Computed values

Formula  Space group  System  Functional  Remark  Result
amorphous Ta₂O₅ with 4.7 OH/nm²  -  HfCl4 adsorbed on a full inhibitor layer of acetic acid (bound by AcOH + OH* → C2H3O2* + H2O; 3.9 per nm²), 1.27 nm² cell, gas at 10 Pa  transition-state theory on ωB97M-V//r2SCAN+rVV10  not checked against measurements; one patch of a glass that a learned potential made; the slab has a lower form; with estimated vibrations  log10 of the equilibrium fractional coverage by the intact molecule at 250 °C, ignoring reactions 0.0
the gas-phase dissociation TeH(OMe) → Te(OMe) + H  -  -  B2GP-PLYP-D3(BJ)//ωB97X-D3(BJ)  not checked against measurements  BDE(0 K) 2.51 eV
SiOBr⁺ formation from gas-phase SiOClBr (e⁻ + SiOClBr → SiOBr⁺ + Cl + 2e⁻)  -  -  CCSD(T)//ωB97X-D3(BJ)  not checked against measurements  Eth (thermochemical, 0 K) 13.25 eV
rutile SnO2  P42/mnm  Er on Sn's site  r2SCAN with HSE06 band edges + a polaron self-interaction correction  the host's gap may be too narrow; this method missed its lab check; 4f levels left out  acceptor ionization energy (0/−1) 0.86 eV; E_CBM - E(0/−1) 1.99 eV
aq. reaction producing HF + Si(OH)(OSiH₃)₃ from SiF(OSiH₃)₃ + H₂O  -  undissociated molecules at 1 mol/L in pure water, no explicit solvent  ωB97M-V/SMD//B3LYP-D4  checked against only a few measurements; the continuum hydrates HF too weakly  ΔG at 25 °C 32.2 kJ mol⁻¹; electronic energy of reaction 39.8 kJ mol⁻¹
adsorbate-free Co(0001) surface  -  ordered monolayer of the phosphonic acid C8H19O3P (R-PO(OH)2 → RPO3* + H2, R = octyl), 3.17 molecules per nm², 1 per cell  rev-vdW-DF2  this kind of calculation missed its lab check; such changes were mostly too negative  WF shift vs. uncoated substrate -1.14 eV
Ta(CH3)2 adsorbed on Si-terminated TaSi2(10-12)  -  -  rev-vdW-DF2  this method missed its lab check  reaction energy of formation from solid tantalum, gaseous CH₄ and gaseous H₂ 1.01 eV
aqueous conversion of [Ce(OH)(H2O)7]³⁺ (dodecahedral, singlet) to [Ce(OH)(H2O)8]³⁺ (tricapped trigonal prismatic, singlet)  -  balanced by liquid water  LC-ωPBE-D3(BJ)/SMD//B3LYP-D4 with no outer waters  not checked against measurements  ΔG° at 25 °C 21.2 kJ mol⁻¹